Calculated properties

HSE06 gives CuV4O11 (space group Cm) a formation energy of -2.11 eV/atom.